{"formula": "ZrTiN", "sg": "Pmmn", "xc": "r²SCAN+SOC", "density of states within about 0.4 eV of the Fermi level [states/eV per atom]": 0.663}
{"formula": "Ca2TaPt3Ge4", "sg": "C222", "case": "Al substituting for Ge (site 3 of 3), 1 in 12", "xc": "PET-OMAD-S (machine-learned potential)", "substitution energy [eV]": 0.72}
{"formula": "IrCo₄", "sg": "I4/mmm", "xc": "PBEsol", "bulk modulus [GPa]": 244}
{"formula": "Ti₂Ru₄PtAl₃", "sg": "R3m", "xc": "HSE06", "remark": "doubtful: it includes the strain energy of another functional's geometry", "formation energy [eV/atom]": -1.10}
{"formula": "La₄RuCu₃", "sg": "Pmm2", "case": "Zn atom occupying a Cu lattice site (ZnCu) (next to 7 La and 2 Ru), substituted fraction x = 1/12", "xc": "HSE06", "substitution energy [eV]": -0.27}
{"formula": "Mg₃Pd", "sg": "P6₃/mmc", "xc": "SCAN+rVV10", "remark": "doubtful: it includes the strain energy of another functional's geometry", "formation energy [eV/atom]": -0.48}
{"formula": "Pb3CdSn3Te7", "sg": "P1", "case": "neutral Te-on-Pb antisite (site 2 of 3), 28-atom cell, from the pure elements", "xc": "r2SCAN", "remark": "doubtful: the cells may differ in a second way, such as a distortion that only some of them made, so their differences needn't come from the stated change", "formation energy [eV]": 1.57}
{"formula": "Sc3As2S", "sg": "Immm", "case": "(010) surface, 5.3 Å film", "xc": "HSE06", "density of states within about 0.2 eV of the Fermi level [states/eV per atom]": 0.292}